Calculated properties

| formula | space group | system | method | D(E) averaged from about 0.4 eV below to about 0.4 eV above EF [states/eV per atom] | GH [GPa] | E_Hill [GPa] | VRH Poisson's ratio | polycrystalline longitudinal sound velocity [km/s] | shear sound speed (polycrystalline) [km/s] |
|---|---|---|---|---|---|---|---|---|---|
| orthorhombic TaGe2 | No. 62 | constrained to the MoGe2 lattice | DFT-r2SCAN | 0.429 | 115.5 | 292.7 | 0.267 | 5.623 | 3.169 |